Computed values

Calculations on a C atom (in C6H15O6Si; bonded to 2 H, O and C; one of 2 alike) of the adsorbed product of the step O-Si(OEt)3* + O3 → O-Si(OEt)2(OCHMe-OOOH)* (earlier: Si(OEt)4 binds at O-H and loses OEt as EtOH) on α-cristobalite SiO2(101) slab with single (Q3) silanols at a coverage of 4.9 nm⁻² (at a coverage of 0.61/nm²) with r2SCAN ΔSCF on r2SCAN+rVV10 geometries (remark: not checked against measurements; the product may have lower forms) yield a core-level C 1s binding-energy shift (relative to C bonded to 2 H, O and C in gaseous Si(OEt)4) of 0.37 eV, an initial-state part of the C 1s shift (relative to C bonded to 2 H, O and C in gaseous Si(OEt)4) of 0.98 eV and a final-state (screening) part of the C 1s shift (relative to C bonded to 2 H, O and C in gaseous Si(OEt)4) of -0.61 eV.